Within binary-encounter-Bethe (BEB) theory on G0W0 levels//ωB97X-D3(BJ), gaseous Cu(C2H4) (name: (ethylene)copper) (remark: not checked against measurements) is found to have a total electron-impact ionization cross section at 50 eV of 10.1 Å², a total electron-impact ionization cross section at 70 eV of 10.6 Å², a total electron-impact ionization cross section at 100 eV of 10.5 Å², a total electron-impact ionization cross section at 200 eV of 8.86 Å², a total electron-impact ionization cross section at 500 eV of 5.77 Å² and a total electron-impact ionization cross section at 1000 eV of 3.72 Å².

gaseous SiMe2(OH) (name: hydroxodimethylsilicon) was studied in binary-encounter-Bethe (BEB) theory on G0W0 levels//ωB97X-D3(BJ) (remark: not checked against measurements), where its total electron-impact ionization cross section at 50 eV equals 11.3 Å², its total electron-impact ionization cross section at 70 eV equals 11.9 Å², its total electron-impact ionization cross section at 100 eV equals 11.5 Å², its total electron-impact ionization cross section at 200 eV equals 9.01 Å², its total electron-impact ionization cross section at 500 eV equals 5.25 Å² and its total electron-impact ionization cross section at 1000 eV equals 3.17 Å².

Within binary-encounter-Bethe (BEB) theory on G0W0 levels//ωB97X-D3(BJ), gaseous HfCl2(NH2) (name: amidodichlorohafnium) (remark: not checked against measurements) is found to have a total electron-impact ionization cross section at 50 eV of 14.0 Å², a total electron-impact ionization cross section at 70 eV of 14.5 Å², a total electron-impact ionization cross section at 100 eV of 13.8 Å², a total electron-impact ionization cross section at 200 eV of 10.7 Å², a total electron-impact ionization cross section at 500 eV of 6.17 Å² and a total electron-impact ionization cross section at 1000 eV of 3.71 Å².

Within binary-encounter-Bethe (BEB) theory on G0W0 levels//ωB97X-D3(BJ), gaseous Ru(acac)2(CO)2 (name: bis(acetylacetonato)dicarbonylruthenium) (remark: not checked against measurements) is found to have a total electron-impact ionization cross section at 50 eV of 41.0 Å², a total electron-impact ionization cross section at 70 eV of 44.3 Å², a total electron-impact ionization cross section at 100 eV of 44.0 Å², a total electron-impact ionization cross section at 200 eV of 36.0 Å², a total electron-impact ionization cross section at 500 eV of 21.7 Å² and a total electron-impact ionization cross section at 1000 eV of 13.3 Å².

gaseous Sn(NMe2) (name: (dimethylamido)tin) was studied in binary-encounter-Bethe (BEB) theory on G0W0 levels//ωB97X-D3(BJ) (remark: not checked against measurements), where its total electron-impact ionization cross section at 50 eV equals 13.5 Å², its total electron-impact ionization cross section at 70 eV equals 13.6 Å², its total electron-impact ionization cross section at 100 eV equals 12.8 Å², its total electron-impact ionization cross section at 200 eV equals 9.65 Å², its total electron-impact ionization cross section at 500 eV equals 5.47 Å² and its total electron-impact ionization cross section at 1000 eV equals 3.27 Å².

gaseous HfCp(OMe) (name: (cyclopentadienyl)(methoxo)hafnium) was studied in binary-encounter-Bethe (BEB) theory on G0W0 levels//ωB97X-D3(BJ) (remark: not checked against measurements; spin-contaminated), where its total electron-impact ionization cross section at 50 eV equals 22.5 Å², its total electron-impact ionization cross section at 70 eV equals 23.2 Å², its total electron-impact ionization cross section at 100 eV equals 22.2 Å², its total electron-impact ionization cross section at 200 eV equals 17.3 Å², its total electron-impact ionization cross section at 500 eV equals 10.1 Å² and its total electron-impact ionization cross section at 1000 eV equals 6.09 Å².

Within binary-encounter-Bethe (BEB) theory on G0W0 levels//ωB97X-D3(BJ), gaseous Mo(CO)4(OH2) (name: aquatetracarbonylmolybdenum) (remark: not checked against measurements) is found to have a total electron-impact ionization cross section at 50 eV of 19.9 Å², a total electron-impact ionization cross section at 70 eV of 21.6 Å², a total electron-impact ionization cross section at 100 eV of 21.5 Å², a total electron-impact ionization cross section at 200 eV of 17.9 Å², a total electron-impact ionization cross section at 500 eV of 10.9 Å² and a total electron-impact ionization cross section at 1000 eV of 6.75 Å².

gaseous Mo(CO)3(NH3) (name: amminetricarbonylmolybdenum) was studied in binary-encounter-Bethe (BEB) theory on G0W0 levels//ωB97X-D3(BJ) (remark: not checked against measurements), where its total electron-impact ionization cross section at 50 eV equals 18.9 Å², its total electron-impact ionization cross section at 70 eV equals 20.1 Å², its total electron-impact ionization cross section at 100 eV equals 19.9 Å², its total electron-impact ionization cross section at 200 eV equals 16.3 Å², its total electron-impact ionization cross section at 500 eV equals 9.80 Å² and its total electron-impact ionization cross section at 1000 eV equals 6.01 Å².

gaseous Zn(tBu) (name: (tert-butyl)zinc) was studied in binary-encounter-Bethe (BEB) theory on G0W0 levels//ωB97X-D3(BJ) (remark: not checked against measurements), where its total electron-impact ionization cross section at 50 eV equals 14.6 Å², its total electron-impact ionization cross section at 70 eV equals 15.3 Å², its total electron-impact ionization cross section at 100 eV equals 14.9 Å², its total electron-impact ionization cross section at 200 eV equals 12.2 Å², its total electron-impact ionization cross section at 500 eV equals 7.48 Å² and its total electron-impact ionization cross section at 1000 eV equals 4.67 Å².

gaseous Zr(SiMe3)(OMe)3 (name: trimethoxo(trimethylsilyl)zirconium) was studied in binary-encounter-Bethe (BEB) theory on Hartree-Fock orbitals with an ωB97M-V threshold (remark: not checked against measurements), where its total electron-impact ionization cross section at 50 eV equals 27.6 Å², its total electron-impact ionization cross section at 70 eV equals 29.4 Å², its total electron-impact ionization cross section at 100 eV equals 28.8 Å², its total electron-impact ionization cross section at 200 eV equals 23.1 Å², its total electron-impact ionization cross section at 500 eV equals 13.6 Å² and its total electron-impact ionization cross section at 1000 eV equals 8.30 Å².

gaseous InEtCl (name: chloro(ethyl)indium) was studied in binary-encounter-Bethe (BEB) theory on G0W0 levels//ωB97X-D3(BJ) (remark: not checked against measurements), where its total electron-impact ionization cross section at 50 eV equals 13.9 Å², its total electron-impact ionization cross section at 70 eV equals 14.4 Å², its total electron-impact ionization cross section at 100 eV equals 13.9 Å², its total electron-impact ionization cross section at 200 eV equals 11.0 Å², its total electron-impact ionization cross section at 500 eV equals 6.51 Å² and its total electron-impact ionization cross section at 1000 eV equals 3.97 Å².

gaseous TaClBr3 (name: tribromochlorotantalum) was studied in binary-encounter-Bethe (BEB) theory on G0W0 levels//ωB97X-D3(BJ) (remark: not checked against measurements), where its total electron-impact ionization cross section at 50 eV equals 20.4 Å², its total electron-impact ionization cross section at 70 eV equals 20.8 Å², its total electron-impact ionization cross section at 100 eV equals 19.5 Å², its total electron-impact ionization cross section at 200 eV equals 14.7 Å², its total electron-impact ionization cross section at 500 eV equals 8.29 Å² and its total electron-impact ionization cross section at 1000 eV equals 4.94 Å².

Within binary-encounter-Bethe (BEB) theory on G0W0 levels//ωB97X-D3(BJ), gaseous SiMe(OEt)2 (name: diethoxo(methyl)silicon) (remark: not checked against measurements) is found to have a total electron-impact ionization cross section at 50 eV of 20.2 Å², a total electron-impact ionization cross section at 70 eV of 21.6 Å², a total electron-impact ionization cross section at 100 eV of 21.1 Å², a total electron-impact ionization cross section at 200 eV of 16.9 Å², a total electron-impact ionization cross section at 500 eV of 9.93 Å² and a total electron-impact ionization cross section at 1000 eV of 6.03 Å².

Within binary-encounter-Bethe (BEB) theory on G0W0 levels//ωB97X-D3(BJ), gaseous Mo(allyl)(CO) (name: (allyl)(carbonyl)molybdenum) (remark: not checked against measurements; a ground state's spin is unsure) is found to have a total electron-impact ionization cross section at 50 eV of 18.9 Å², a total electron-impact ionization cross section at 70 eV of 19.6 Å², a total electron-impact ionization cross section at 100 eV of 18.9 Å², a total electron-impact ionization cross section at 200 eV of 14.9 Å², a total electron-impact ionization cross section at 500 eV of 8.70 Å² and a total electron-impact ionization cross section at 1000 eV of 5.26 Å².

gaseous MnCp(CO)2(NH3) (name: amminedicarbonyl(cyclopentadienyl)manganese) was studied in binary-encounter-Bethe (BEB) theory on G0W0 levels//ωB97X-D3(BJ) (remark: not checked against measurements), where its total electron-impact ionization cross section at 50 eV equals 24.6 Å², its total electron-impact ionization cross section at 70 eV equals 26.5 Å², its total electron-impact ionization cross section at 100 eV equals 26.4 Å², its total electron-impact ionization cross section at 200 eV equals 21.9 Å², its total electron-impact ionization cross section at 500 eV equals 13.4 Å² and its total electron-impact ionization cross section at 1000 eV equals 8.26 Å².

gaseous WCp2H2 (name: bis(cyclopentadienyl)dihydridotungsten) was studied in binary-encounter-Bethe (BEB) theory on G0W0 levels//ωB97X-D3(BJ) (remark: not checked against measurements), where its total electron-impact ionization cross section at 50 eV equals 31.8 Å², its total electron-impact ionization cross section at 70 eV equals 32.8 Å², its total electron-impact ionization cross section at 100 eV equals 31.3 Å², its total electron-impact ionization cross section at 200 eV equals 24.3 Å², its total electron-impact ionization cross section at 500 eV equals 14.0 Å² and its total electron-impact ionization cross section at 1000 eV equals 8.43 Å².

Within binary-encounter-Bethe (BEB) theory on G0W0 levels//ωB97X-D3(BJ), gaseous Al(NMe2)2 (name: bis(dimethylamido)aluminium) (remark: not checked against measurements) is found to have a total electron-impact ionization cross section at 50 eV of 20.1 Å², a total electron-impact ionization cross section at 70 eV of 20.9 Å², a total electron-impact ionization cross section at 100 eV of 20.0 Å², a total electron-impact ionization cross section at 200 eV of 15.6 Å², a total electron-impact ionization cross section at 500 eV of 9.02 Å² and a total electron-impact ionization cross section at 1000 eV of 5.43 Å².

Within binary-encounter-Bethe (BEB) theory on G0W0 levels//ωB97X-D3(BJ), gaseous BH2(OH2) (name: aquadihydridoboron) (remark: not checked against measurements) is found to have a total electron-impact ionization cross section at 50 eV of 5.84 Å², a total electron-impact ionization cross section at 70 eV of 6.01 Å², a total electron-impact ionization cross section at 100 eV of 5.75 Å², a total electron-impact ionization cross section at 200 eV of 4.48 Å², a total electron-impact ionization cross section at 500 eV of 2.61 Å² and a total electron-impact ionization cross section at 1000 eV of 1.58 Å².

Within binary-encounter-Bethe (BEB) theory on Hartree-Fock orbitals with an ωB97M-V threshold, gaseous Mg(NEtMe)2 (name: bis(ethylmethylamido)magnesium) (remark: not checked against measurements) is found to have a total electron-impact ionization cross section at 50 eV of 22.5 Å², a total electron-impact ionization cross section at 70 eV of 23.8 Å², a total electron-impact ionization cross section at 100 eV of 23.0 Å², a total electron-impact ionization cross section at 200 eV of 18.1 Å², a total electron-impact ionization cross section at 500 eV of 10.6 Å² and a total electron-impact ionization cross section at 1000 eV of 6.38 Å².

Within binary-encounter-Bethe (BEB) theory on G0W0 levels//ωB97X-D3(BJ), gaseous Mg(NH2)(NEt2) (name: amido(diethylamido)magnesium) (remark: not checked against measurements) is found to have a total electron-impact ionization cross section at 50 eV of 19.8 Å², a total electron-impact ionization cross section at 70 eV of 20.7 Å², a total electron-impact ionization cross section at 100 eV of 19.9 Å², a total electron-impact ionization cross section at 200 eV of 15.5 Å², a total electron-impact ionization cross section at 500 eV of 8.96 Å² and a total electron-impact ionization cross section at 1000 eV of 5.39 Å².

Within binary-encounter-Bethe (BEB) theory on G0W0 levels//ωB97X-D3(BJ), gaseous Sn(OH) (name: hydroxotin) (remark: not checked against measurements) is found to have a total electron-impact ionization cross section at 50 eV of 6.66 Å², a total electron-impact ionization cross section at 70 eV of 6.68 Å², a total electron-impact ionization cross section at 100 eV of 6.26 Å², a total electron-impact ionization cross section at 200 eV of 4.76 Å², a total electron-impact ionization cross section at 500 eV of 2.73 Å² and a total electron-impact ionization cross section at 1000 eV of 1.63 Å².

gaseous TeMe(NEt2) (name: (diethylamido)(methyl)tellurium) was studied in binary-encounter-Bethe (BEB) theory on G0W0 levels//ωB97X-D3(BJ) (remark: not checked against measurements), where its total electron-impact ionization cross section at 50 eV equals 22.9 Å², its total electron-impact ionization cross section at 70 eV equals 23.6 Å², its total electron-impact ionization cross section at 100 eV equals 22.4 Å², its total electron-impact ionization cross section at 200 eV equals 17.2 Å², its total electron-impact ionization cross section at 500 eV equals 9.86 Å² and its total electron-impact ionization cross section at 1000 eV equals 5.92 Å².

gaseous Cu(MeCp)2 (name: bis(methylcyclopentadienyl)copper) was studied in binary-encounter-Bethe (BEB) theory on G0W0 levels//ωB97X-D3(BJ) (remark: not checked against measurements), where its total electron-impact ionization cross section at 50 eV equals 31.4 Å², its total electron-impact ionization cross section at 70 eV equals 33.5 Å², its total electron-impact ionization cross section at 100 eV equals 33.0 Å², its total electron-impact ionization cross section at 200 eV equals 27.0 Å², its total electron-impact ionization cross section at 500 eV equals 16.5 Å² and its total electron-impact ionization cross section at 1000 eV equals 10.2 Å².

Within binary-encounter-Bethe (BEB) theory on G0W0 levels//ωB97X-D3(BJ), gaseous Si(OMe)2(OiPr) (name: isopropoxodimethoxosilicon) (remark: not checked against measurements) is found to have a total electron-impact ionization cross section at 50 eV of 21.3 Å², a total electron-impact ionization cross section at 70 eV of 22.9 Å², a total electron-impact ionization cross section at 100 eV of 22.6 Å², a total electron-impact ionization cross section at 200 eV of 18.2 Å², a total electron-impact ionization cross section at 500 eV of 10.9 Å² and a total electron-impact ionization cross section at 1000 eV of 6.62 Å².

gaseous Rh(MeCp) (name: (methylcyclopentadienyl)rhodium) was studied in binary-encounter-Bethe (BEB) theory on G0W0 levels//ωB97X-D3(BJ) (remark: not checked against measurements), where its total electron-impact ionization cross section at 50 eV equals 23.2 Å², its total electron-impact ionization cross section at 70 eV equals 24.1 Å², its total electron-impact ionization cross section at 100 eV equals 23.2 Å², its total electron-impact ionization cross section at 200 eV equals 18.3 Å², its total electron-impact ionization cross section at 500 eV equals 10.7 Å² and its total electron-impact ionization cross section at 1000 eV equals 6.51 Å².